revTPSS run on Sc2VAsO8 (#119) finished: volume = 12 Å³ per atom
r²SCAN run on V-Rh-Ga compound VRh3Ga2 (#123), (110) slab, 8.0 Å film finished: average DOS within approximately ±0.2 eV of the Fermi level = 0.616 states/eV per atom
r²SCAN+SOC run on W-Mn compound WMn2 (#194), Mg_Mn defect (site 1 of 2), 1 in 24 finished: average DOS within approximately ±0.4 eV of the Fermi level = 1.190 states/eV per atom
r²SCAN run on Co5B2Si (Fmmm), neutral B-on-Si antisite, 32-atom cell finished: average outward displacement of the defect's nearest neighbors = -0.071 Å, greatest distance moved by any host atom = 0.128 Å
r²SCAN run on CoSb2-type iridium dinitride, Pt_Ir defect, 1 in 12 finished: total magnetic moment per cell = 1 μB, max. atomic spin moment ms = 0.320 μB
HSE run on niobium tungsten aluminum nitride (NbW2AlN4) (#156), (11-20) slab, 6.0 Å film finished: electron affinity χ = 3.4 eV
TPSS run on B1 hafnium monocarbide finished: average DOS within approximately ±0.4 eV of the Fermi level = 0.140 states/eV per atom
GGA-PBEsol run on Y-Ti-Ir compound YTi2Ir2, slab cut parallel to the (100) plane, about 8 Å thick (on the ordered crystal's own axes) finished: average DOS within approximately ±0.2 eV of the Fermi level = 1.282 states/eV per atom
HSE run on Sr3Ca3As4P2 (#189), V_Sr[0] defect, 36-atom cell finished: calculated maximum bandgap in the neighbourhood of the Fermi energy = 0.577 eV, calculated E_gap (HOMO-LUMO) = 0.000 eV
SCAN+rVV10 run on Y-Zr-Ga compound YZr2Ga (#63), (110) slab, 4.2 Å film (remark: doubtful) finished: average DOS within approximately ±0.2 eV of the Fermi level = 1.361 states/eV per atom
r²SCAN run on MoPd2 (Cmcm), (100) surface, 4.1 Å film finished: average nearest-neighbor distance = 2.725 Å, separation of the film's two opposite outermost atomic planes = 2.863 Å, minimum atomic pair distance r_min = 2.725 Å
r²SCAN run on strontium tantalum oxide (Sr2TaO4) (#139), (100) slab, 8.0 Å film finished: average DOS within approximately ±0.2 eV of the Fermi level = 0.368 states/eV per atom
MS-PBEl run on ZrNb3Ru (R3m) (remark: doubtful: it includes the strain energy of another functional's geometry) finished: E_f = -0.1 eV atom⁻¹
PBEsol+SOC run on cobalt chromium arsenide (CoCrAs2) (#31), (100) slab, 3.5 Å film finished: average DOS within approximately ±0.4 eV of the Fermi level = 1.050 states/eV per atom, max. atomic spin moment ms = 2.278 μB, largest absolute orbital contribution to an atom's magnetic moment = 0.024 μB
HSE run on yttrium aluminum nitride (Y9Al3N2) (#164) finished: average DOS within approximately ±0.4 eV of the Fermi level = 0.613 states/eV per atom
r²SCAN run on MgHfZn2 (Fm-3m), Au substituting for Zn, 1 in 16 finished: a-axis lattice constant = 6.506 Å, mean dopant-site bond length (CN = 8) = 2.830 Å, relative change in mean atomic volume = 0.475 %
r²SCAN+D3(BJ) run on monoclinic wolframite scandium orthoniobate, In_Sc defect, 1 in 4 finished: energy of substitution = 5.2 eV
LDA run on sodium magnesium iridium hydride (NaMgIrH6) (#216), V_H[0] defect, 36-atom cell, from the pure elements (remark: doubtful: it includes the strain energy of another functional's geometry) finished: ΔEf = 1.8 eV
HSE run on ordered Mg0.125Zn0.875O (#12), Al_Zn defect (site 1 of 4), 1 in 21 (remark: doubtful: it includes the strain energy of another functional's geometry) finished: energy of substitution = -2.1 eV
r²SCAN run on AgCuCdSiTe4 (I-4) finished: calculated maximum bandgap in the neighbourhood of the Fermi energy = 0.623 eV, calculated E_gap (HOMO-LUMO) = 0.623 eV
HSE12s run on CsNa2F3 (Immm), (010) surface, 4.6 Å film finished: calculated lowest direct bandgap = 7.381 eV
r²SCAN run on ordered Mg0.25Cd0.75S0.75Se0.25 (#6), P_S defect (site 3 of 3), 1 in 12 finished: energy of substitution = 2.9 eV
HSE run on scandium zirconium oxide (ScZr3O) (#166) finished: average DOS within approximately ±0.4 eV of the Fermi level = 0.721 states/eV per atom
mBEEF run on V-Cr compound VCr (#65), (010) slab, 4.1 Å film finished: vacuum work function = 4.8 eV